When Se₇Si₂Y₂ (C2/m) is calculated with r2SCAN, the avg. 1NN shell distance (Se site) is 2.266 angstrom.
When LiSe₈ (C2/m) is calculated with rVV10, the avg. 1NN shell distance (Se site) is 2.235 angstrom.
When LuSe₄Ta (P2/c) is calculated with HSE06, the avg. 1NN shell distance (Se site) is 2.522 angstrom.
When ordered Hf₀.₅Ti₀.₅Se₂ (Pmn2₁) (lattice fixed to that of HfTiS₄) is calculated with r2SCAN (remark: doubtful: the result may have an error that comes from the set-up or the analysis), the avg. 1NN shell distance (Se site) is 2.503 angstrom.
When LaHSe2 (P21/m) is calculated with r2SCAN, the avg. 1NN shell distance (Se site) is 2.704 angstrom.
We ran rVV10 on Bi₂Se₅ (C2/m) and found that its avg. 1NN shell distance (Se site) is 2.976 angstrom.
When MoSe₃ (P2₁/c) is calculated with PBEsol, the avg. 1NN shell distance (Se site) is 2.456 angstrom.
We ran r2SCAN on HgZn2Se3 (C2) and found that its avg. 1NN shell distance (Se site) is 2.512 angstrom.
When Se₄SnY₂ (C2/m) is calculated with HSE06, the avg. 1NN shell distance (Se site) is 2.929 angstrom.
We ran r2SCAN+D3(BJ) on As₃PSe₆ (Pm) and found that its avg. 1NN shell distance (Se site) is 2.716 angstrom.
When AsAu₂PSe₈ (C2) is calculated with r2SCAN, the avg. 1NN shell distance (Se site) is 2.325 angstrom.
We ran PBEsol on Pb₃Se₅Zn₂ (C2/m) and found that its avg. 1NN shell distance (Se site) is 2.592 angstrom.